DFT-r2SCAN run on Ga2AlAsSe3 (space group #8) finished: net moment = 0.00 μB per atom
DFT-r2SCAN run on TiCo4Ga3 (space group #139) finished: net moment = 0.00 μB per atom
DFT-r2SCAN run on EuIr4In2Ge4 (space group I-42m) finished: net moment = 0.00 μB per atom
DFT-r2SCAN run on Cu2WO5 (space group #12) finished: net moment = 0.00 μB per atom
r²SCAN+rVV10 run on LuAl3C3 (space group #61) finished: net moment = 0.00 μB per atom
DFT-r2SCAN run on CaCu (space group #11) finished: net moment = 0.00 μB per atom
DFT-r2SCAN run on sodium orthoplumbate (space group #63) finished: net moment = 0.00 μB per atom
r²SCAN+rVV10 run on La2Sb (space group I4/mmm) (remark: the magnetic order is undecided) finished: net moment = 0.27 μB per atom
DFT-r2SCAN run on Hf3GeO8 (space group P-43m) finished: net moment = 0.00 μB per atom
DFT-HSE06 run on potassium triniobate (space group #11) finished: net moment = 0.00 μB per atom
DFT-r2SCAN run on τ-boride Ti3Co20B6 finished: net moment = 0.81 μB per atom [measured: Ti3Co20B6 (phase not stated): saturation moment per atom 0.469 μB (4.2 K, at 1.8 T)]
r²SCANh run on BaTi4O9 (space group Pmmn) finished: net moment = 0.00 μB per atom
DFT-r2SCAN run on NaMg9Al3 (space group #12) finished: net moment = 0.00 μB per atom
DFT-r2SCAN run on AlMoO3 (space group #11) finished: net moment = 0.00 μB per atom
r²SCAN+rVV10 run on GeS2 (space group P42/nmc) finished: net moment = 0.00 μB per atom
DFT-r2SCAN run on MoSi2-type Hf2Cu (space group #139) finished: net moment = 0.00 μB per atom
DFT-r2SCAN run on HfZr4C5 (space group R-3m) finished: net moment = 0.00 μB per atom
r²SCAN+rVV10 run on Nd3Cu4Sn4 (space group #71) (remark: 4f moments left out) finished: net moment = 0.00 μB per atom
DFT-r2SCAN run on SrMgAg2 (space group #62) finished: net moment = 0.00 μB per atom
DFT-PBEsol run on Hf3Ni3Sb4 (space group #220) finished: net moment = 0.00 μB per atom
DFT-r2SCAN run on ScPtAl (space group #62) finished: net moment = 0.00 μB per atom
r²SCAN+rVV10 run on K6MgO4 (space group #186) finished: net moment = 0.00 μB per atom
r²SCAN+rVV10 run on cadmium selenogallate (space group #87) finished: net moment = 0.00 μB per atom
DFT-PBEsol run on Fe2Co3Ga (space group #164) finished: net moment = 1.60 μB per atom